## aqueous cleavage of the Si-N bond of Si(NH2)-NH at a corner of the cage Si4(NH)6, whose other corners bear H (a cluster model of silicon nitride) by acid hydrolysis with H3O⁺, 3 added explicit waters, c(etchant) = 1 mol/L, along the associative path
LC-ωPBE-D3(BJ)/SMD//B3LYP-D4 results
remark: this method missed its lab check; ωB97M-V's Si-N barriers are far below those from measured etch rates
Gibbs energy barrier at 25 °C (largest rise from the reactants or any minimum reached first): 19.3 kJ/mol
log10 of the Eyring rate per bond in s⁻¹ (25 °C, 1 mol/L of etchant): 9.4

## Si–H bond cleavage in the silicon cluster model Si(SiH3)2(OH)-H by HF2⁻ in aqueous solution, 3 added explicit waters, c(etchant) = 1 mol/L, along the associative path
ωB97M-V/C-PCM//B3LYP-D4 results
remark: this method missed its lab check
Gibbs energy barrier at 25 °C (largest rise from the reactants or any minimum reached first): 54.3 kJ/mol
log10 of the Eyring rate per bond in s⁻¹ (25 °C, 1 mol/L of etchant): 3.3

## the aqueous cleavage of the Si-N bond of Si(OH)3-NH2 (a cluster model of silicon nitride) by F⁻ with NH4⁺, 3 further explicit waters, etchant at 1 mol/L, its parts already together, an alternative to the lowest path found, associative path
r2SCAN-D4/SMD//B3LYP-D4 results
remark: this method missed its lab check; ωB97M-V's Si-N barriers are far below those from measured etch rates
Gibbs energy barrier at 25 °C (largest rise from the reactants or any minimum reached first): 30.8 kJ/mol

## aqueous-phase scission of the Si-O linkage by H3PO4 in the Si(CH3)(OH)2-OSiH3 cluster representing a low-κ SiCOH dielectric, 3 added explicit waters, c(etchant) = 1 mol/L, along the associative path
DLPNO-CCSD(T)/CBS//B3LYP-D4 plus ωB97M-V/SMD solvation results
remark: this method missed its lab check
Gibbs energy barrier at 25 °C (largest rise from the reactants or any minimum reached first): 96.3 kJ/mol
log10 of the Eyring rate per bond in s⁻¹ (25 °C, 1 mol/L of etchant): -4.1

## aqueous cleavage of the Ti-O bond of Ti(OH)3-OSi(OH)3 (a cluster model of a silicate of Ti) by acid hydrolysis with H3O⁺, reactants plus 3 explicit H2O, etchant conc. 1 M, hydrolysis route
LC-ωPBE-D3(BJ)/SMD//B3LYP-D4 results
remark: this method missed its lab check; the metal has fewer neighbors than in many solids, so may react far more easily than its film; the metal may hold too few waters; ωB97M-V's barriers on metals are below measured ones; forms with a further bridge, which can be much lower, were left out
Gibbs energy barrier at 25 °C (largest rise from the reactants or any minimum reached first): 38.2 kJ/mol
log10 of the Eyring rate per bond in s⁻¹ (25 °C, 1 mol/L of etchant): 6.1

## aqueous cleavage of the In-O bond of In(OH)2(H2O)-OZn(OH)(H2O)2 (a cluster model of an oxide of In, Ga, Zn or Sn, such as IGZO or ITO) by HF, 3 added explicit waters, c(etchant) = 1 mol/L, via initial addition of the new group to the metal
PBE0-D3(BJ)/SMD//B3LYP-D4 results
remark: this method missed its lab check; the metal has fewer neighbors than in many solids, so may react far more easily than its film; the metal may hold too few waters; ωB97M-V's barriers on metals are below measured ones; forms with a further bridge, which can be much lower, were left out
Gibbs energy barrier at 25 °C (largest rise from the reactants or any minimum reached first): 33.5 kJ/mol
log10 of the Eyring rate per bond in s⁻¹ (25 °C, 1 mol/L of etchant): 6.9

## aqueous germanium–germanium bond oxidation in the Ge(GeH3)F2–GeH3 cluster model of Ge with peracetic acid as the oxidant, 1 M etchant, +3 explicit H2O, multi-step oxidation
ωB97M-V/SMD//B3LYP-D4 results
remark: this method missed its lab check; ωB97M-V's barriers for Ge and SiGe are far above those from measured etch rates
Gibbs energy barrier at 25 °C (largest rise from the reactants or any minimum reached first): 112.6 kJ/mol
log10 of the Eyring rate per bond in s⁻¹ (25 °C, 1 mol/L of etchant): -6.9
log10 of the second-order Eyring rate constant per bond in L mol⁻¹ s⁻¹ (25 °C, dilute limit): -6.9

## aqueous scission of the silicon–nitrogen bond in Si(NH2)3-N(CH3)2 (a molecular model for SiCN) by HF in the presence of H3O⁺, 3 additional explicit water molecules, 1 M preassociated etchant, associative pathway
PBE0-D3(BJ)/SMD//B3LYP-D4 results
remark: this method missed its lab check; probably overstates the barrier, as another protonated group would leave first; ωB97M-V's Si-N barriers are far below those from measured etch rates
Gibbs energy barrier at 25 °C (largest rise from the reactants or any minimum reached first): 44.3 kJ/mol
log10 of the Eyring rate per bond in s⁻¹ (25 °C, 1 mol/L of preassociated etchant): 5.0